First-principles data

compound & space group & system & method & remark & isotropic ²⁷Al hyperfine coupling a [MHz] & axial ²⁷Al hyperfine coupling b (A∥ = a + 2b) [MHz] \\
\hline
theta-alumina & C2/m, No. 12 & hafnium on the aluminum site paired with magnesium on the aluminum site ($\mathrm{Hf_{Al}}$–$\mathrm{Mg_{Al}}$), charge -1, spin 1/2, on the Al site with 6 O at a mean 1.93 Å and the Al site with 6 O at a mean 1.93 Å, about C1 symmetry, nucleus: Al with 4 O at 1.75 to 1.79 Å, 3.0 Å from the atom with the most spin & PBEsol on HSE06 geometries & the isotropic part lacks core polarization & 35.9 & 5.99 \\
2H-aluminum nitride & - & silicon on the aluminum site paired with titanium on the aluminum site ($\mathrm{Si_{Al}}$–$\mathrm{Ti_{Al}}$), charge -1, spin 3/2, about C1 symmetry, nucleus: Al with 4 N at 1.82 to 1.91 Å, 3.32 Å from the atom with the most spin & PBEsol on HSE06 geometries & the isotropic part lacks core polarization & 10.4 & 0.34 \\